First-principles data

At the HSE06+D3(BJ) level, C5H7N11O6 (P-1, no. 2) (pressurized to 2 GPa) (remark: doubtful: the cell isn't fully relaxed) shows a calculated band gap of 3.06 eV.

At the SOGGA level, In6AlAs6Bi (R3m, no. 160) shows a calculated band gap of 0.00 eV.

According to GW (G₀W₀@r2SCAN), TiRuO3 (R3c, no. 161) has a calculated band gap of 0.99 eV.

According to M11-L, SrRhO6I (P312, no. 149) has a calculated band gap of 2.97 eV.